Calculated properties

1. BF3/Mo(321) adsorption system: optB88-vdW//rev-vdW-DF2 (remark: the same calculation in rev-vdW-DF2 missed its lab check on binding energies) harmonic ΔG_ads at 200 °C, 10 Pa 0.39 eV, harmonic ΔG_ads at 300 °C, 10 Pa 0.62 eV, harmonic ΔG_ads at 400 °C, 10 Pa 0.86 eV